Simulation summary

We ran r²SCAN+rVV10 with HSE06 band edges on the Sn_Al defect in CuAlSnSe4 (I-4, No. 82) (at the allowed chemical potentials that minimize its formation energy) and found that its formation energy with Fermi level at valence band top (charge +1) is -0.46 eV and its formation energy with Fermi level at valence band top (charge -1) is 2.34 eV.

When a sodium metathioborate(0001) slab (R-3c, No. 167) (NaBS2-terminated, with NaBS2 beneath) is calculated with r²SCAN, the outer atoms move out from slab middle (Na) is -0.38 Å and the outer atoms move out from slab middle (B) is 0.19 Å.